DFT results

TiN [Fm-3m], interstitial C, another low site, C takes a site of N and pushes that atom out, C next to 1 N, host N displaced off the lattice sites, 0.44 Å from the nearest ideal N site
functional: r2SCAN
d_min(C-N): 1.32 Å